Crystal & Case & Method & Remark & Result \\
\hline
SiF(ads) on the mixed Si–Ti termination of C54-TiSi2(131) (unit cell edges a < b < c) & - & RPBE//rev-vdW-DF2 & the same calculation in rev-vdW-DF2 missed its lab check; some starts fell apart, so it may be short-lived & E_form (ref. HF(g), SiH4(g), H2(g)) -1.52 eV \\
CCHCHCHC adsorbed on Mo(110) with an O precoverage of 10.7 nm⁻² & supercell area of 1.12 nm² & optB88-vdW//rev-vdW-DF2 & the same calculation in rev-vdW-DF2 missed its lab check on clean surfaces; the layer rearranges into a higher form than its reference, and a lower one may exist; the layer has a lower arrangement that the search missed & formation energy relative to CH4(g) and H2(g) 4.87 eV; weakening of adsorption relative to the clean surface (positive if weaker) 1.18 eV \\
adsorbed AlH(acac) on the mixed Al/Ni-terminated NiAl(110) surface & acac: acetylacetonate & optB88-vdW//rev-vdW-DF2 & the same calculation in rev-vdW-DF2 missed its lab check & E_f (vs. Al(s), CH4(g), H2O(g), H2(g)) 2.15 eV \\
interstitial H near the interface of amorphous HfO2 on amorphous InGaZnO4 & 1.0 Å into the amorphous InGaZnO4 from interface 2, bonded to 1 O at charge +1, bonded to 1 Hf + 2 Zn at charge -1, Fermi level at the VBM of amorphous InGaZnO4, against H2 molecules & HISS & one site in one model; not checked against measurements & formation energy for a defect charge of +1 -4.28 eV; formation energy for a defect charge of -1 5.03 eV \\
TaCp(CO)2 adsorbed on Si-terminated TaSi2(10-12) & - & optB88-vdW//rev-vdW-DF2 & the same calculation in rev-vdW-DF2 missed its lab check; the surface itself rearranges & E_f (vs. Ta(s), CH4(g), H2O(g), H2(g)) 6.62 eV \\
H interstitial near the amorphous Al2O3/amorphous SiO2 interface & depth of 4.9 Å in amorphous Al2O3 from interface 2, 1 O neighbor(s) in charge state +1, 2 Al neighbor(s) in charge state -1, EF = E_VBM of a-Al2O3, referenced to molecular H2 & r2SCAN & one site in one model; not checked against measurements & formation energy for a defect charge of +1 -2.24 eV \\
a-InGaZnO4 with interstitial Cl & site optimized at q = -1 to chloride, Cl bound to In neighbors at 2.57 Å, 2.81 Å and 2.93 Å, εF at the CBM, Cl chemical potential from ½Cl2 & DD-PBE0 & a learned potential made the glass; not checked against measurements; one site in one model; includes a lasting rearrangement of the glass & energy of formation for charge state -1 -1.57 eV \\
AlCp adsorbed on Al-terminated RuAl(100) & - & optB88-vdW//rev-vdW-DF2 & the same calculation in rev-vdW-DF2 missed its lab check & formation energy (against AlCp(g)) -0.91 eV; ΔEf (vs. Al(s), CH4(g), H2(g)) 5.68 eV \\
Zr(MeCp) adsorbed on Si-terminated ZrSi2(021) (axes c < a < b) & - & rev-vdW-DF2 & this method missed its lab check & ΔEf (vs. Zr(s), CH4(g), H2(g)) 3.15 eV \\
F on O's site in amorphous In-Ga oxide (In:Ga = 2:1) & at an O site originally bonded to Ga at 1.81 Å, In at 2.14 Å, In at 2.28 Å, Fermi level at the conduction band minimum, against ½F2 and ½O2 & HSE06 & a learned potential made the glass; not checked against measurements; one site in one model & energy of formation for charge state +1 -1.57 eV; energy of formation for charge state -1 1.57 eV \\
interstitial O near the interface of amorphous HfO2 on amorphous SiO2 & 0.3 Å into the amorphous HfO2 from interface 2, bonded to 2 O at charge +2, bonded to 1 Hf + 1 Si at charge -2, Fermi level at the VBM of amorphous HfO2, against O2 molecules & HISS & one site in one model; not converged with the cell's size; not checked against measurements & formation energy for a defect charge of +2 -0.71 eV \\
adsorbed Hf(N(CH3)2)(NH2) on the mixed Hf–N-terminated (100) facet of HfN & - & RPBE//rev-vdW-DF2 & the same calculation in rev-vdW-DF2 missed its lab check; the program warned about an electronic state & E_f (vs. Hf(s), CH4(g), NH3(g), H2(g)) 1.22 eV \\
one added water molecule (whole or as two hydroxyls) in amorphous In-Zn oxide (In:Zn = 1:5) & at a site beside a void where it rests at charge 0 as two hydroxyls, with O bonded to Zn at 1.98 Å, Zn at 2.01 Å, In at 2.25 Å, and O bonded to Zn at 1.98 Å, In at 2.24 Å, Fermi level at the conduction band minimum, against water vapour & HSE06 & a learned potential made the glass; not checked against measurements, and a related check on crystals missed; without dispersion; one site in one model & energy of formation for charge state 0 -1.77 eV \\
CH3CH2O adsorbed on Ir(111) with an F precoverage of 11.6 nm⁻² & supercell area of 1.03 nm² & optB88-vdW//rev-vdW-DF2 & the same calculation in rev-vdW-DF2 missed its lab check on clean surfaces & E_form (ref. CH4(g), H2O(g), H2(g)) 0.55 eV; weakening of adsorption relative to the clean surface (positive if weaker) -0.86 eV \\
SiBrI2 adsorbed on Si-terminated TiSi(210) (axes b < c < a) & - & RPBE//rev-vdW-DF2 & the same calculation in rev-vdW-DF2 missed its lab check; some starts fell apart, so it may be short-lived & formation energy w.r.t. HBr(g) + SiH4(g) + HI(g) + H2(g) -2.85 eV \\
Al(CH3)Cl adsorbed on Cu(111) & - & optB88-vdW//rev-vdW-DF2 & the same calculation in rev-vdW-DF2 missed its lab check & E_f (vs. Al(s), CH4(g), HCl(g), H2(g)) -1.63 eV \\